{"formula": "reaction MoH2Cp2(g) + 10 NH3(g) → Mo(s) + 10 HCN(g) + 16 H2(g)", "xc": "ωB97M(2) with measured sublimation enthalpies", "remark": "the same calculation in ωB97M-V missed its lab check", "reaction enthalpy at 298 K [eV]": 16.35}
{"formula": "reaction Ni(CH2CHCH2)2(g) + 2 SiH3CH3(g) → NiSi2(s) + 2 CH3CHCH2(g) + H2(g) + 2 CH4(g)", "xc": "ωB97M-V with measured sublimation enthalpies and rev-vdW-DF2's formation energy of the solid", "remark": "this method missed its lab check", "reaction enthalpy at 298 K [eV]": -4.00}
{"formula": "the reaction RuF5(g) + 5/6 (CH3)3CNH2(g) → Ru(s) + 5/6 CH3CCH(g) + 5/6 HCN(g) + 5 HF(g)", "xc": "CCSD(T) with measured sublimation enthalpies", "reaction enthalpy at 298 K [eV]": -2.32}
{"formula": "reaction MoOCl4(g) + 11/4 SiH3CH3(g) → MoSi2(s) + 3/4 SiCl4(g) + CO(g) + 17/4 H2(g) + 7/4 CH4(g) + HCl(g)", "xc": "ωB97M-V with measured sublimation enthalpies and rev-vdW-DF2's formation energy of the solid", "remark": "this method missed its lab check", "reaction enthalpy at 298 K [eV]": -3.66}
{"formula": "reaction 13/3 Al(C2H5)3(g) + TiBr4(g) → Al3Ti(s) + 4/3 AlBr3(g) + 13 C2H4(g) + 13/2 H2(g)", "xc": "ωB97M-V with measured sublimation enthalpies and rev-vdW-DF2's formation energy of the solid", "remark": "this method missed its lab check", "reaction enthalpy at 298 K [eV]": 8.87}
{"formula": "reaction 2 Ta(CH3)3Cl2(g) + 26/7 [AlH(CH3)2]2(g) → Ta2Al(s) + 17/7 Al(CH3)3(g) + 43/14 Al(CH3)2Cl(g) + 13/14 AlH(CH3)Cl(g) + 13/2 CH4(g)", "xc": "CCSD(T) with measured sublimation enthalpies and rev-vdW-DF2's formation energy of the solid", "reaction enthalpy at 298 K [eV]": -5.06}
{"formula": "the reaction CoCp(CO)2(g) + 2 SiH3CH3(g) → CoSi2(s) + C2H4(g) + 5/2 C2H2(g) + 2 CO(g) + 4 H2(g)", "xc": "ωB97M(2) with measured sublimation enthalpies and rev-vdW-DF2's formation energy of the solid", "remark": "the same calculation in ωB97M-V missed its lab check", "reaction enthalpy at 298 K [eV]": 7.66}
{"formula": "reaction Rh(hfac)(CO)2(g) + 2 CH3OH(g) → Rh(s) + 3/2 C2H2(g) + 6 CO(g) + 6 HF(g)", "case": "hfac: hexafluoroacetylacetonate", "xc": "ωB97M-V with measured sublimation enthalpies", "remark": "this method missed its lab check", "reaction enthalpy at 298 K [eV]": 3.58}
{"formula": "reaction Cu(P(CH3)3)(acac)(g) + 34 Al(CH3)2Cl(g) → CuAl2(s) + 15 AlH(CH3)2(g) + 17 Al(CH3)Cl2(g) + P(CH3)3(g) + CH2CCHCCH(g) + 3/2 C2H2(g) + 2 CO(g) + 16 CH3(g)", "case": "acac: acetylacetonate", "xc": "ωB97M-V with measured sublimation enthalpies and rev-vdW-DF2's formation energy of the solid", "remark": "this method missed its lab check", "reaction enthalpy at 298 K [eV]": 48.30}
{"formula": "reaction 3 Rh(Me-amd)(CO)2(g) + 2 Si2H6(g) → Rh3Si4(s) + 3/2 CH3CHNCH3(g) + 3/2 CH3NCCH2(g) + 3 HCN(g) + 6 CO(g) + 9 H2(g)", "case": "Me-amd: N,N'-dimethylacetamidinate", "xc": "CCSD(T) with measured sublimation enthalpies and rev-vdW-DF2's formation energy of the solid", "reaction enthalpy at 298 K [eV]": 1.27}
{"formula": "the reaction Al(CH3CH(CH2)CH3)3(g) + CoH(PF3)4(g) → CoAl(s) + 3 CH3C(CH2)CH3(g) + 4 PF3(g) + 2 H2(g)", "xc": "ωB97M-V with measured sublimation enthalpies and rev-vdW-DF2's formation energy of the solid", "remark": "this method missed its lab check", "reaction enthalpy at 298 K [eV]": 1.68}
{"formula": "the reaction Nb(CH3O)5(g) + 2 SiH2Cl2(g) → NbSi2(s) + 5 HCHO(g) + 5/2 H2(g) + 4 HCl(g)", "xc": "ωB97M(2) with measured sublimation enthalpies and rev-vdW-DF2's formation energy of the solid", "remark": "the same calculation in ωB97M-V missed its lab check", "reaction enthalpy at 298 K [eV]": 8.91}
{"formula": "the reaction PtCl2(CO)2(g) + 2 SiH3N(CH3)2(g) → PtSi(s) + 2 CH3NCH2(g) + SiCl2(g) + 2 CO(g) + 4 H2(g)", "xc": "ωB97M-V with measured sublimation enthalpies and rev-vdW-DF2's formation energy of the solid", "remark": "this method missed its lab check", "reaction enthalpy at 298 K [eV]": 1.14}
{"formula": "reaction Ir(EtCp)(cod)(g) + 81/2 H2O2(g) → Ir(s) + 15 CO2(g) + 51 H2O(g)", "case": "cod: 1,5-cyclooctadiene", "xc": "ωB97M(2) with measured sublimation enthalpies", "remark": "the same calculation in ωB97M-V missed its lab check", "reaction enthalpy at 298 K [eV]": -133.02}
{"formula": "the reaction TaBr5(g) + 9/2 SiH3CH3(g) → TaSi2(s) + 5/2 SiBr2(g) + 27/4 H2(g) + 9/2 CH3(g)", "xc": "ωB97M-V with measured sublimation enthalpies and rev-vdW-DF2's formation energy of the solid", "remark": "this method missed its lab check", "reaction enthalpy at 298 K [eV]": 10.74}
{"formula": "reaction TiCpCl3(g) + 9/2 [AlH(CH3)2]2(g) → TiAl(s) + AlCp(g) + 6 Al(CH3)3(g) + AlCl3(g) + 9/2 H2(g)", "xc": "ωB97M-V with measured sublimation enthalpies and rev-vdW-DF2's formation energy of the solid", "remark": "this method missed its lab check", "reaction enthalpy at 298 K [eV]": 3.35}